{"formula": "first transition state in the aqueous oxidation of the Si-Si bond of Si(AsH2)(SiH3)(OH)-SiH3 (a cluster model of silicon with arsenic) by H2O2", "case": "3 further explicit waters, etchant at 1 mol/L, multistep oxidation; at this point: Si-O forms and H transfer", "xc": "ωB97M-V/SMD//B3LYP-D4", "Wiberg bond index of the Si–Si bond to the leaving group": 0.93, "IAO net charge q(Si) of the central atom [e]": 0.73, "IAO partial charge of the leaving silicon atom [e]": 0.34, "forming-bond Si–O Wiberg index": 0.33}
{"formula": "amorphous Al2O3 with 7.2 OH per nm²", "case": "surface O atom (bonded to 3 Al, and to Hf of the adsorbate; 1.8 Å below the adsorbate-free surface's top heavy atom) beside intact adsorbed HfCl4, coverage 0.90 per nm²", "xc": "HSE06 ΔSCF on r2SCAN+rVV10 geometries", "remark": "its lab check passed, but had no case like this; one small patch, and a learned potential made the glass; the surface is metastable, as it has a lower form; a bond of the surface opens", "O 1s XPS peak position on a binding-energy scale zeroed at the adsorbate-free surface's vacuum level and calibrated with one measured line [eV]": 535.96, "ΔBE(O 1s) vs. the substrate peak [eV]": -0.03}
{"formula": "bare W(110) surface", "case": "reaction C4H10O3P* + H2O → BuPO3H2 + OH* at a full inhibitor layer of butylphosphonic acid (bound by BuPO3H2 → PC4H10O3* + ½ H2; 5.4 per nm²), lateral cell area 1.48 nm², under 10 Pa of gas", "xc": "transition-state theory on rev-vdW-DF2//r2SCAN+rVV10", "remark": "r2SCAN+rVV10 missed its lab check on layers' densities and losses", "Arrhenius activation energy for reaction from the adsorbed state (250 °C) [eV]": 1.07, "log10(k/s⁻¹) from the adsorbed state at 250 °C": 2.8, "lg of the reactive collision probability at the surface at 250 °C": -14.0}
{"formula": "the gas-phase ion-pair formation e⁻ + CH2=CMeCOOMe → CH3C(CH2)C(O)OCH2⁺ + H⁻ + e⁻", "case": "parent molecule: methyl methacrylate", "xc": "B2GP-PLYP-D3(BJ)//ωB97X-D3(BJ)", "remark": "not checked against measurements", "thermochemical threshold at 0 K [eV]": 10.58}